Task: estimate the optB86b-vdW result for a parallel bilayer of WSe2 in AbA BcB stacking (at -4% biaxial strain, sites lettered from the bottom, anions in capitals) (remark: not checked against measurements; sensitive to the choice of valence shells).
Answer: interlayer separation measured between the facing planes of atoms 3.262 Å

Task: estimate the PBEsol result for a single Mo adatom on Ge-substituted Ru(0001) (Ge in 1/4 of the top layer) (remark: the added element's arrangement is assumed).
Answer: adatom–Ru bond length (shortest) at the most stable site 2.31 Å, elevation above the unadsorbed surface's outermost atom at the energetically lowest site 1.52 Å, Bader charge at the lowest-energy site 0.46 e and unsigned Hirshfeld spin moment of the adatom in its ground-state adsorption site 0.00 μB

Q: What does harmonic transition-state theory on RPBE//rev-vdW-DF2 give for the reaction C2H4* → CH2CH* + H* on Al-terminated RuAl(100)?
A: The log10 of the forward rate coefficient in s⁻¹ at 200 °C is 0.0, the log10 of the forward rate coefficient in s⁻¹ at 300 °C is 2.2, the log10 of the forward rate coefficient in s⁻¹ at 400 °C is 3.8, the log10 of the reverse rate coefficient in s⁻¹ per surface site at 300 °C, for unit coverages of the reacting species is 4.4 and the log10 of the reaction probability per incident gas molecule at 300 °C is -10.2.

Task: estimate the PBE0-D3(BJ) result for gaseous AgCl(CNMe) (CNMe: methyl isocyanide).
Answer: permanent electric dipole moment 11.34 D, highest occupied molecular orbital eigenvalue, ε$_{HOMO}$ -6.92 eV, calculated frontier orbital energy gap 5.67 eV, zero-point vibrational correction 126.9 kJ/mol, standard entropy S° at 298 K 345 J/(mol K) and harmonic wavenumber of the strongest infrared band 2339 cm^-1

Task: estimate the ωB97X-D3(BJ) result for the reaction of MoOCl$_{4}$ with Si$_{2}$Cl$_{6}$ to form MoO(SiCl$_{3}$)Cl$_{3}$ and SiCl$_{4}$ in the gas phase.
Answer: entropy of activation at 298 K and 1 bar (singlet pathway, from separated reactants) -195.7 J/(mol K) and ΔZPVE from the separated reactants to the singlet TS 2.4 kJ/mol

Q: What does r2SCAN-D4/SMD//B3LYP-D4 give for the aqueous cleavage of the Si-N bond of Si(NHSiH3)F2-NHSiH3 (a cluster model of silicon nitride) by HF (3 further explicit waters, etchant at 1 mol/L, associative path) (remark: this method missed its lab check; in ωB97M-V/SMD it lies below a neighboring minimum, so is no barrier from that side)?
A: The ΔG‡(TS2, H transfer) measured from the separated reactants at 25 °C is 0.9 kJ/mol.

Task: estimate the rev-vdW-DF2 result for the band of the antisymmetric deformation of CH3 bonded to Si (6 modes per cell) at the reacting site after the step N-H* + SiMe3(NMe2) → N-SiMe3* + HNMe2 on α-cristobalite SiO2(101) with 4.9 NH2 per nm² (1.6 nm² cell) (remark: such values missed their lab check in r2SCAN+rVV10; one of several forms of this termination; the product may have lower forms).
Answer: harmonic vibrational frequency (intensity-weighted average) 1409 cm^-1

Q: What does ωB97X-D3(BJ) give for gaseous YCl3(OMe2)⁻ (doublet, anion of: trichloro(dimethyl ether)yttrium)?
A: The stockholder (Hirshfeld) charge on Y is 0.17 e, the lowest Cl Hirshfeld atomic charge is -0.41 e, the maximum Cl partial atomic charge (Hirshfeld) is -0.39 e, the Hirshfeld charge on the dimethyl ether ligand is 0.02 e, the Hirshfeld atomic spin population of yttrium is 0.83 and the minimum stockholder (Hirshfeld) spin population at an individual Cl atom is 0.01.